crystal, symmetry, theory, calculated band gap [eV]
ZrTi2GeO8, Cmmm, revTPSS, 2.10